Computed values

orthorhombic Cs4Cu2SbBi (Amm2), neutral antimony-on-bismuth antisite, 32-atom cell, chemical potentials of the pure elements; SG4; formation energy E_f: -0.29 eV
HgZn7S4Te4 (P3m1), As substituting for Te (site 4 of 4), 1 in 12; GGA-PBEsol; theoretical highest occupied to lowest unoccupied eigenvalue gap: 0.000 eV
orthorhombic vanadium nickel silicide (VNiSi) (Pnma), (100)-oriented surface, 14.8-Å-thick slab; r2SCAN meta-GGA (remark: doubtful: it includes the strain energy of another functional's geometry); surface energy σ: 3.15 J/m²
rhombohedral tantalum aluminum carbide (Ta2AlC) (R3m); SevenNet-l3i5 (machine-learned potential); ΔE_f: -0.52 eV/atom
tetragonal intermetallic HfZr6In (P4/mmm), neutral zirconium vacancy defect (next to 4 Hf and 8 Zr), 32-atom cell, chemical potentials of the pure elements; r2SCAN+SOC (remark: doubtful: it includes the strain energy of another functional's geometry); formation energy E_f: 2.76 eV
Ag2GeTe3 (Imm2), (100) surface, 8.9 Å film; MS0 (remark: doubtful: it includes the strain energy of another functional's geometry); surface energy σ: 0.24 J/m²
tetragonal barium lead oxide (Ba3Pb5O8) (I4mm); r2SCAN+D3(BJ); average volume per atom: 19.6 Å³ per atom
tetragonal Ca2Cu4GeAs3 (P-4m2), neutral arsenic vacancy defect (5-fold site), 30-atom supercell; DFT-LDA; D(E) averaged from about 0.4 eV below to about 0.4 eV above E_F: 0.312 states/eV per atom
orthorhombic intermetallic La3Au2 (Fmmm); GGA-PBEsol; D(E) averaged from about 0.4 eV below to about 0.4 eV above E_F: 1.013 states/eV per atom; modulus of rigidity (Hill average): 20.75 GPa; aggregate Young's modulus Y (VRH): 54.82 GPa; Hill-averaged Poisson ratio: 0.321; longitudinal wave velocity of the polycrystalline aggregate: 2.799 km/s; transverse acoustic velocity v_T in polycrystalline form: 1.438 km/s
intermetallic SrNi2Ga2, (101)-oriented slab, ca. 12 Å thick, in the ordered crystal's own setting, outermost Ga sites occupied by Si; r2SCAN meta-GGA; vacuum work function: 4.29 eV
NaSnBr3 (Cmc21), sheet, 1 layer; r2SCAN+rVV10; electron effective mass m*: 0.40 mₑ
trigonal WTiSiC3(11-20) slab (P3m1), 6.3-Å-thick slab; r2SCAN meta-GGA; surface energy σ: 2.04 J/m²